First-principles data

Ru(0001) + 1/4 ML O (hcp hollows, 2×2), band of the antisymmetric Pt-C stretch of CH3 bonded to Pt (mixed with the skeletal bend at CH bonded to two C and Pt; 3 modes per cell) at the reacting site after the step Pt(MeCp)Me3 → C9H15Pt* + H* (Pt(MeCp)Me3 dissociates at a C-H bond of the ring's methyl), cell area 1.0 nm² | r²SCAN+rVV10 (remark: not checked against measurements; the product may have lower forms) | infrared intensity (per cell, field normal to the surface) 2.6 km/mol
grain boundary diffusion of P along the Σ7 (321)[-111] symmetric tilt boundary in fcc Rh | RPBE (remark: the same calculation in r2SCAN missed its lab check) | activation energy including any defect formation (along [-111]) 1.61 eV | activation energy including any defect formation (along [1-45]) 1.84 eV | activation energy in the easiest direction minus the bulk's -0.28 eV | activation energy in the easiest direction minus the bulk's, plus the segregation energy -1.94 eV
NH-terminated TiN(111) (1 ML of NH on the sites of the next N layer), surface N atom (bonded to 3 Ti, and to Ti of the adsorbate; 0.1 Å above the adsorbate-free surface's top heavy atom) beside the adsorbed product of the step N-H* + Ti(OiPr)4 → N-Ti(OiPr)3* + iPrOH, coverage 1.08 × 10¹⁴ cm⁻² | PBEsol ΔSCF on r²SCAN+rVV10 geometries (remark: its lab check passed, but had no case like this; an idealized termination; the product may have lower forms; the hole is probably overscreened in this small cell) | core-level N 1s binding energy (from the Fermi level, calibrated to one measured line) 396.45 eV | core-level N 1s binding-energy shift (relative to the substrate's own line) -0.98 eV
(0001)-oriented AlN with OH (θ = 0.75) and H2O (θ = 0.25) on separate top Al atoms, after Br-for-OH substitution at an areal density of 9.0 × 10¹⁴ cm⁻², removal of one surface atom as AlBr3(g), 1.00 nm² surface cell | r²SCAN+rVV10 (remark: not checked against measurements; a rebuilt layer, which a real surface needn't reach; an upper bound; the polar slab has an unscreened field; the starting surface has a lower form) | removal energy (at the easiest site found, with any ligands taken from the surface) 3.12 eV